SnW2O8 (No. 13) by r2SCAN shifted to the HSE06 gap => refractive index in the long-wavelength limit 2.14, clamped-ion dielectric permittivity ε(∞) 4.58, refractive index n (λ = 589 nm) 2.20, Δn (long-wavelength limit) 0.055, birefringence (λ = 589 nm) 0.059, V-number 27
SnBSe3 (No. 1) by r2SCAN+rVV10 shifted to the HSE06 gap => refractive index in the long-wavelength limit 3.08, clamped-ion dielectric permittivity ε(∞) 9.47, refractive index n (λ = 589 nm) 3.50, Δn (long-wavelength limit) 0.828, birefringence (λ = 589 nm) 0.426, absorption threshold for vertical transitions at α = 1 μm⁻¹ 1.71 eV
SrSnSe2 (No. 14) by r2SCAN+rVV10 shifted to the HSE06 gap => refractive index in the long-wavelength limit 3.01, clamped-ion dielectric permittivity ε(∞) 9.08, refractive index n (λ = 589 nm) 3.82, Δn (long-wavelength limit) 0.135, birefringence (λ = 589 nm) 0.598, absorption threshold for vertical transitions at α = 1 μm⁻¹ 1.58 eV
Cs2Rb2OCl2 (No. 139) by r2SCAN+rVV10 shifted to the HSE06 gap => refractive index in the long-wavelength limit 1.62, clamped-ion dielectric permittivity ε(∞) 2.64, refractive index n (λ = 589 nm) 1.67, Δn (long-wavelength limit) 0.097, birefringence (λ = 589 nm) 0.122, absorption threshold for vertical transitions at α = 1 μm⁻¹ 3.12 eV